DFT results

At the BEEF-vdW level, monoclinic Ga3Al2Bi3Sb2 (space group C2, no. 5) shows a lowest zone-centre optic mode frequency (negative when imaginary) of 48.41 cm-1.
At the HSE06 level, Ni6SiSb (space group P4/mmm) shows a lowest zone-centre optic mode frequency (negative when imaginary) of 118.6 cm-1.
According to PET-OMat-S (machine-learned potential), Ni2AuIn (space group P4/mmm) (on the lattice of Pd2AuIn) has a lowest zone-centre optic mode frequency (negative when imaginary) of 56.24 cm-1.
According to PBEsol, orthorhombic RuB2 (+0.5% biaxial strain in the (100) plane) has a lowest zone-centre optic mode frequency (negative when imaginary) of 137.4 cm-1.
According to r2SCAN, Ga2Al3As3Sb2 (space group Imm2) has a lowest zone-centre optic mode frequency (negative when imaginary) of 55.07 cm-1.
At the SevenNet-0 (machine-learned potential) level, β-MoNi4 (+3% biaxial strain in the (001) plane) shows a lowest zone-centre optic mode frequency (negative when imaginary) of 153.7 cm-1.
According to Stillinger-Weber (force field), monoclinic Cd4SSeTe2 (space group Cm, no. 8) has a lowest zone-centre optic mode frequency (negative when imaginary) of 63.29 cm-1.
At the PBEsol level, orthorhombic TaTiN2 (space group Pmma, no. 51) shows a lowest zone-centre optic mode frequency (negative when imaginary) of 129.6 cm-1, a total EPC strength λ of 0.419 and a mean free path l_e of conduction electrons at 300 K of 5.367 nm.
According to r2SCAN, monoclinic Cu2ZnSiSeSTe2 (space group Cm, no. 8) has a lowest zone-centre optic mode frequency (negative when imaginary) of 59.49 cm-1.
According to PBEsol, cubic NaLuRuH6 (space group F-43m, no. 216) has a lowest zone-centre optic mode frequency (negative when imaginary) of 143.8 cm-1, a mean high-frequency relative permittivity of 5.619, a directionally averaged long-wavelength refractive index of 2.370 and a birefringence Δn (n_e − n_o) of 0.000.
According to PBEsol, tetragonal BaCaGa (space group P4/nmm, no. 129) has a lowest zone-centre optic mode frequency (negative when imaginary) of 34.95 cm-1, a phonon-limited basal-plane resistivity at 300 K of 28.41 μΩ-cm, a ρ_ph(300 K) along c of 87.73 μΩ-cm, a total EPC strength λ of 0.365 and a mean free path l_e of conduction electrons at 300 K of 5.699 nm.
At the PBEsol level, tetragonal Ca2Au2SeTeF2 (space group P4mm, no. 99) shows a lowest zone-centre optic mode frequency (negative when imaginary) of -63.31 cm-1.
According to MACE-MPA-0 (machine-learned potential), rhombohedral BaIrNiAg (space group R3m, no. 160) has a lowest zone-centre optic mode frequency (negative when imaginary) of 51.16 cm-1.
At the HISS level, tetragonal Ba2SeH2 (space group I4/mmm, no. 139) shows a lowest zone-centre optic mode frequency (negative when imaginary) of 73.41 cm-1.
According to r2SCAN, Li3MoO3F3 (space group R3) (at 4.5 GPa) has a lowest zone-centre optic mode frequency (negative when imaginary) of 180.8 cm-1, a mean high-frequency relative permittivity of 2.934, a directionally averaged long-wavelength refractive index of 1.713 and a birefringence Δn (n_e − n_o) of -0.143.
At the r2SCAN level, trigonal BaInP (space group P3m1, no. 156) shows a lowest zone-centre optic mode frequency (negative when imaginary) of 88.95 cm-1, a mean phonon thermal conductivity κ_ph at a temperature of 300 K of 3.306 W m⁻¹ K⁻¹, a phonon thermal conductivity perpendicular to the c-axis at 300 K of 3.429 W m⁻¹ K⁻¹, a lattice thermal conductivity κ_L along c at 300 K of 3.061 W m⁻¹ K⁻¹ and a mean κ_lat of the monoisotopic crystal at T = 300 K of 3.314 W m⁻¹ K⁻¹.
At the PBEsol level, LiKMoO4 (space group I-4) shows a lowest zone-centre optic mode frequency (negative when imaginary) of 73.52 cm-1, a mean high-frequency relative permittivity of 2.446, a directionally averaged long-wavelength refractive index of 1.564 and a birefringence Δn (n_e − n_o) of 0.013.
At the MACE-MPA-0 (machine-learned potential) level, EuIrGe2 (space group R-3m) shows a lowest zone-centre optic mode frequency (negative when imaginary) of 69.12 cm-1.
According to HSE06, Hf2VMo2 (space group R-3m) (+3.6% uniaxial strain along [11-20]) has a lowest zone-centre optic mode frequency (negative when imaginary) of 114.7 cm-1.
At the r2SCAN level, monoclinic MnPd2 (space group C2/m, no. 12) (remark: not the ground state) shows a lowest zone-centre optic mode frequency (negative when imaginary) of 97.07 cm-1.
At the r2SCAN level, trigonal GaSiIO6 (space group P312, no. 149) shows a lowest zone-centre optic mode frequency (negative when imaginary) of -131.3 cm-1, a mean high-frequency relative permittivity of 6.221, a directionally averaged long-wavelength refractive index of 2.494 and a birefringence Δn (n_e − n_o) of -0.217.
According to HSE06, B82-Zr2Al has a lowest zone-centre optic mode frequency (negative when imaginary) of 119.7 cm-1.
At the PBEsol level, GaSeS (space group Pmna) (remark: doubtful: it relaxed to a cell whose proportions differ from the given one's by over 8%) shows a lowest zone-centre optic mode frequency (negative when imaginary) of 48.87 cm-1, a mean high-frequency relative permittivity of 8.499 and a directionally averaged long-wavelength refractive index of 2.915.
According to PBEsol, monoclinic Ba2N2Br (space group C2/c, no. 15) has a lowest zone-centre optic mode frequency (negative when imaginary) of 62.02 cm-1.
At the PET-OMAD-S (machine-learned potential) level, orthorhombic WP (+3% biaxial strain in the (001) plane) shows a lowest zone-centre optic mode frequency (negative when imaginary) of 121.1 cm-1.
At the PBEsol level, tetragonal Au3P2 (space group P-4m2, no. 115) shows a lowest zone-centre optic mode frequency (negative when imaginary) of 17.16 cm-1.
At the r2SCAN level, In3AlN3As (space group Pmm2) shows a lowest zone-centre optic mode frequency (negative when imaginary) of 67.98 cm-1.
According to r2SCAN, BaAgSeF (space group P4/nmm) (+2% uniaxial strain along [100]) has a lowest zone-centre optic mode frequency (negative when imaginary) of 46.21 cm-1.
At the PET-OMat-S (machine-learned potential) level, monoclinic Rh3Cu6InSn2 (space group C2/m, no. 12) (+1.5% shear strain between [010] and [100]) shows a lowest zone-centre optic mode frequency (negative when imaginary) of 62.13 cm-1.
At the vdW-DF2 level, rhombohedral Ga3AlP2Sb2 (space group R3m, no. 160) shows a lowest zone-centre optic mode frequency (negative when imaginary) of 41.82 cm-1.
At the PBEsol level, monoclinic NaAlSe2 (space group C2/c, no. 15) (+0.8% biaxial strain in the (001) plane) shows a lowest zone-centre optic mode frequency (negative when imaginary) of 65.07 cm-1.
At the PBEsol level, tetragonal TiRuAl6 (space group P4/mmm, no. 123) shows a lowest zone-centre optic mode frequency (negative when imaginary) of 108.9 cm-1.